Calculated properties

## gas-phase dissociation BF3(NHMe2) → BF2(NHMe2) + F
B2GP-PLYP-D3(BJ)//ωB97X-D3(BJ) results
remark: not checked against measurements
D_0: 7.34 eV

## Al₂O₃ (amorphous, 7.2 surface F per nm²), C atom (bonded to 3 H and Si; one of 3 alike) of intact adsorbed SiMe3Cl, adsorption density 0.90 nm⁻²
PBEsol ΔSCF on r²SCAN+rVV10 geometries results
remark: not checked against measurements; one small patch, and a learned potential made the glass; the surface is metastable, as it has a lower form
C 1s core-level shift with respect to C bound to 3 H and Si in gaseous trimethylchlorosilane: 0.11 eV

## the reaction NH3* + O* → NH2* + OH* on Si-terminated NbSi2(10-12)
rev-vdW-DF2 results
remark: this method missed its lab check; the surface itself rearranges; the barrier may be too low, as DFT didn't follow the whole path
E_a relative to separately adsorbed reactants: 0.68 eV

## XeF₂ on the (0001) face of β-Si₃N₄ with surface densities of 6.0 nm⁻² F and 6.0 nm⁻² NH, associative (non-dissociative) adsorption at 0.67 nm⁻²
RPBE-D3//r²SCAN+rVV10 results
remark: not checked against measurements; at best metastable, as a reacted form is lower in r2SCAN+rVV10
ΔE_ads (negative means binding): -0.34 eV

## cubic CoSi (space group No. 198), Si excess of 0.2 at.%
RPBE + transition-state theory with r²SCAN vibrations results
remark: the same calculation in r2SCAN missed its lab check on diffusion in compounds; a lower path may exist
activation energy for net-transport (non-tracer) diffusion of whole formula units at 300 °C: 3.34 eV
lg(D/(cm²/s)) for net, non-tracer transport of entire formula units, T = 100 °C: -46.0
lg(D/(cm²/s)) for net, non-tracer transport of entire formula units, T = 300 °C: -29.3
lg(D/(cm²/s)) for net, non-tracer transport of entire formula units, T = 400 °C: -25.1

## initially bare Si0.5Ge0.5(100), with buckled dimers (p(2×2)), after adsorbing 4.9 HF per nm², simulation cell with a 1.23 nm² cross-section parallel to the surface
r²SCAN+rVV10 results
remark: a rebuilt layer, which a real surface needn't reach; from a provisional projection; one random arrangement of the alloy
⟨ICOHP⟩ of intact Si–Si back bonds prior to surface modification (lifted surface Si bearing 3 added F): -5.91 eV
post-modification mean ICOHP of intact back-bonds to Si, for lifted surface Si bonded to 3 added F: -6.35 eV

## polar orthorhombic HfO₂ (space group 29) with cation-site Bi at 6.25% and compensating O vacancies on 1.56% of the O sublattice, stress-free, single Hf₃₀Bi₂O₆₃ special quasirandom structure, collective polarization reversal through the Pbcm intermediate with oxygen crossing the cation planes
DFT-LDA results
remark: the same calculation in r2SCAN+rVV10 missed its lab check; real films switch at far lower fields
intrinsic switching field from the maximum slope of the energy path, forward: 19.6 MV/cm
homogeneous-switching coercive field from the path's steepest slope, backward: 17.0 MV/cm

## the reaction H2* → 2 H* on Ru(0001) precovered with 1.3 dmbd per nm², 1.59 nm² cell, dmbd: 2,3-dimethylbutadiene
RPBE//rev-vdW-DF2 results
remark: not checked against measurements
energy of reaction with all species adsorbed separately: -0.76 eV

## GaN, Au atom occupying a Ga lattice site (Au(Ga)), spin-polarized, total moment 2 μB at charge state 0 and 1 μB at charge state -1
r²SCAN results
remark: such values missed their lab check
Franck–Condon energy E_FC in final charge state 0, from the ground-state geometry of initial charge state -1: 0.40 eV
mean number of phonons emitted (Huang–Rhys factor) on relaxing in charge state 0 from the charge -1 geometry: 15
effective phonon energy ħΩ in charge state 0, along the 0/-1 configuration coordinate: 19 meV
Franck–Condon energy E_FC in final charge state -1, from the ground-state geometry of initial charge state 0: 0.41 eV
mean number of phonons emitted (Huang–Rhys factor) on relaxing in charge state -1 from the charge 0 geometry: 15
effective phonon energy ħΩ in charge state -1, along the 0/-1 configuration coordinate: 20 meV

## AlN, Al monovacancy (V(Al)), spin-polarized, total moment 2 μB at charge state -1 and 1 μB at charge state -2
HSE results
mass-weighted lattice relaxation ΔQ between the -1 and -2 charge states: 1.21 amu^½ Å
largest shift in atomic position between the relaxed -1 and -2 charge states: 0.11 Å

## amorphous TiO2 with 4.1 OH per nm², reaction O-H* + Ru(EtCp)2 → O-Ru(EtCp)* + EtCpH (Ru(EtCp)2 = bis(ethylcyclopentadienyl)ruthenium) at a full inhibitor layer of 3-hexyne (bound by hexyne + H* → C6H11*; 2.7 per nm²), 1.46 nm² cell, gas at 10 Pa
transition-state theory on optB88-vdW//r²SCAN+rVV10 results
remark: not checked against measurements; an unconfirmed saddle; one patch of a glass that a learned potential made; with estimated vibrations
base-10 logarithm of the unimolecular rate constant from the adsorbed state in s⁻¹ at 250 °C: -17.7

## coincidence interface of Al3Sc(111) with Ta-terminated WC-type TaN(0001), coincidence-site match of 1:4 surface cells, θ = 0°, TaN strain -1.6%, -1.6%
r²SCAN results
remark: this method missed its lab check; an idealized interface
W_ad: 4.36 J/m²

## reduced-density amorphous InGaZnO₄ (ρ = 5.53 g cm⁻³), In atom (with a share of the trapped electrons; neighbours O at 2.12, 2.26, 2.29 and 2.48 Å; nearest metal In at 2.89 Å; 1.85 Å from the defect) at an O vacancy (charge 0; the missing O was bonded to 2 In and 1 Ga; nearest metals In at 1.9 Å, In at 2.0 Å, Ga at 2.9 Å, Zn at 3.9 Å and Zn at 4.0 Å)
r²SCAN results
remark: not checked against measurements; a learned potential made the glass; with the core hole its sign may differ
initial-state ΔBE(In 1s) vs. the In mean in the defect-free film: 0.45 eV
In 1s binding energy shift in the initial-state approximation, relative to the same atom without the defect: 0.10 eV

## dissociation of adsorbed BH into adsorbed B and H on Ir(111)
harmonic transition-state theory on RPBE//rev-vdW-DF2 results
log10(k_f/s⁻¹) at 200 °C: 8.1
log10(k_f/s⁻¹) at 300 °C: 8.9
log10(k_f/s⁻¹) at 400 °C: 9.5
log10 of the reverse rate coefficient in s⁻¹ per surface site at 300 °C, for unit coverages of the reacting species: 11.7

## an O vacancy in amorphous In-Ga-Zn oxide (In:Ga:Zn = 1:1:4), 156-atom sample no. 1
r²SCAN + transition-state theory results
remark: a learned potential made the glass; not checked against measurements
defect diffusivity at 100 °C in charge state +2, as log10(D in cm²/s): -22.3
defect diffusivity at 200 °C in charge state +2, as log10(D in cm²/s): -17.9
defect diffusivity at 300 °C in charge state +2, as log10(D in cm²/s): -15.1
defect diffusivity at 400 °C in charge state +2, as log10(D in cm²/s): -13.1

## corundum-type Ga₂O₃, As atom occupying a Ga lattice site (As(Ga))
HSE results
remark: a further charge may be stable
highest stable charge q: 2 e
lowest stable defect charge state: 0.00 e

## isolated neutral O–Hg diatomic system, zero of energy at infinitely separated atoms, lowest electronic state obtained
scalar-relativistic CCSD(T) results
remark: not checked against measurements
interaction potential at an internuclear distance of 0.5 Å: 990.7 eV
interaction potential at an internuclear distance of 0.6 Å: 545.5 eV
interaction potential at an internuclear distance of 0.7 Å: 312.1 eV
interaction potential at an internuclear distance of 0.8 Å: 185.4 eV
interaction potential at an internuclear distance of 0.9 Å: 112.7 eV
interaction potential at an internuclear distance of 1 Å: 68.80 eV

## gaseous In2(OtBu)6 in the saturated vapor over solid In2(OtBu)6, molecular crystal, space group P-1, 1 formula unit per primitive cell, an ordered model of a disordered crystal
r²SCAN-D4//rev-vdW-DF2 results
remark: the same calculation in rev-vdW-DF2 missed its lab check on differences between like compounds; melting and decomposition are ignored; this method overstates metal-organics' vapor pressures, on average over tenfold; a very soft mode may overstate the entropy and pressure
molar fraction at a saturation vapour pressure of 1 Torr: 1

## amorphous ternary oxide containing indium and gallium in a mole ratio of 1 to 5, Ga atom (bonded to 5 O; 3.62 Å from the defect) at interstitial H (charge -1; as H on metal; nearest metals Ga at 1.5 Å, Ga at 2.5 Å, In at 2.5 Å, Ga at 3.0 Å and Ga at 3.2 Å)
LAK on r²SCAN geometries results
remark: such values missed their lab check; a learned potential made the glass; usually not the lowest form at this charge; includes a lasting rearrangement of the glass
⁷¹Ga quadrupole coupling C_Q (eQV_zz/h): 22.4 MHz

## Ta2C (space group P-3m1), Al migration by the vacancy mechanism, on Ta's site, paired with a vacancy of Ta
PBEsol on r²SCAN geometries results
remark: not checked against measurements; activation energies built on it missed their lab check
in-plane migration barrier, (001) plane: 3.46 eV
upper-bound activation energy for migration in three dimensions: 5.71 eV
E_saddle,max (solute hops) − E_min (solute–vacancy pair): 1.83 eV

## substrate-free ZrO₂ film 8 cation layers thick, cut parallel to the (010) plane of the non-polar Pbcn crystal, indexing cell: 5.0 × 5.6 × 5.2 Å, adsorbates: none
r²SCAN on r²SCAN+rVV10 geometries results
remark: not checked against measurements
parent-crystal ΔE vs. bulk monoclinic (P21/c): 125.9 meV per cation

## gaseous CoF(CO)2, name: dicarbonylfluorocobalt
binary-encounter-Bethe (BEB) theory on Hartree-Fock orbitals with an ωB97M-V threshold results
remark: not checked against measurements; Hartree-Fock's electronic state may differ from DFT's
total electron ionization (EI) cross-section maximum: 8.39 Å²
incident electron energy at maximum ionization cross section: 114 eV

## Rh(acac)(CO)2 adsorbed on Rh(211), acac: acetylacetonate
rev-vdW-DF2 results
remark: this method missed its lab check on binding energies; some starts fell apart, so it may be short-lived
harmonic Gibbs free energy of adsorption at 10 Pa and 200 °C: -2.76 eV
harmonic Gibbs free energy of adsorption at 10 Pa and 300 °C: -2.46 eV
harmonic Gibbs free energy of adsorption at 10 Pa and 400 °C: -2.18 eV

## amorphous SiO₂ surface with OH at an areal density of 4.1 nm⁻², C atom (in C11H24N3Zr; bonded to 3 H and N; C-N 1.44 Å; one of 2 alike) of reacted ZrCp(NMe2)3 (turned into C11H24N3Zr (with H from the slab, on O)), adsorption density 0.69 nm⁻²
r²SCAN+rVV10 results
remark: one small patch, and a learned potential made the glass; the surface is metastable, as it has a lower form; other products may be lower
C-H bond length (min): 1.09 Å
d_max(C–H): 1.10 Å
z coordinate relative to the highest non-hydrogen atom of the slab without adsorbate: 2.8 Å

## gas-phase dissociative electron attachment e⁻ + PH2(SiMe3) → PH(SiMe3) + H⁻
r²SCAN-D4//ωB97X-D3(BJ) results
remark: not checked against measurements
thermodynamic energy threshold E_thr at 0 K: 2.67 eV

## InMe3 adsorbed on amorphous Si2N2O with 1.7 NH2, 3.4 OH and 3.4 NH per nm², associative (non-dissociative) adsorption at 0.85 nm⁻²
ωB97M-V//r²SCAN+rVV10 results
remark: not checked against measurements; one small patch, and a learned potential made the glass; the surface is metastable, as it has a lower form
ΔE_ads (negative means binding): -1.01 eV

## alpha-AlF₃ (011̄2), 5-fold coordinated site, reaction Al* + 3 F* + 2 THF(g) → Al vacancy + AlF3(THF)2(g) at a top Al atom (originally bonded to 5 F), simulation cell with a 1.92 nm² cross-section parallel to the surface
r²SCAN+rVV10 results
remark: not checked against measurements
total reaction energy per atom removed: 3.06 eV

## T-phase (P42/nmc) HfO₂ (101) film with 5 layers of metal ions and vacuum on both sides, indexed with a = 3.6 Å, b = 3.6 Å, c = 5.2 Å, coverage of 5 H₂O per 45 Å² on each surface
r²SCAN+rVV10 results
remark: not checked against measurements
parent-crystal ΔE vs. bulk monoclinic (P21/c): 127.8 meV per cation

## Σ3 (110)/(114)[1-10] asymmetric tilt grain boundary in rock-salt TiC
PBEsol + Landauer transport results
remark: the same calculation in r2SCAN missed its lab check on pure metals' clean boundaries; may depend on the cell's size
RA: 16.5 fΩ m²
R̄ (incident from (110) grain): 84.1 %
R̄ (incident from (114) grain): 83.8 %
G/A (Landauer): 0.05088 ×10¹⁵ S/m²

## isolated neutral V–Y diatomic system, zero of energy at infinitely separated atoms, lowest electronic state obtained
scalar-relativistic MP2 results
remark: not checked against measurements
interaction potential at an internuclear distance of 0.35 Å: 4214.7 eV
interaction potential at an internuclear distance of 0.4 Å: 2895.1 eV
interaction potential at an internuclear distance of 0.45 Å: 2066.2 eV
interaction potential at an internuclear distance of 0.5 Å: 1519.5 eV
interaction potential at an internuclear distance of 0.6 Å: 867.2 eV
interaction potential at an internuclear distance of 0.7 Å: 516.6 eV

## (Li, In) co-doped layered hexagonal ZnO with 4.17% Li and 4.17% In on the cation sites, layers held flat, 0 GPa, Zn₄₄Li₂In₂O₄₈ quasirandom supercell, single configuration
r²SCAN+rVV10 results
average Bader charge per Zn atom: 1.31 e
average Bader charge per Li atom: 0.90 e
average Bader charge per In atom: 1.89 e
average Bader charge per O atom: -1.32 e

## the second transition state in the aqueous cleavage of the Si-O bond of Si(OH)3-OH by H3PO4 with H3O⁺, 3 further explicit waters, etchant at 1 mol/L, its parts already together, associative path; at this point: Si-O breaks
B3LYP-D4/C-PCM results
interatomic distance r(Si-O) for the bond to the departing group: 2.221 Å
magnitude of the imaginary frequency ν‡: 99 cm-1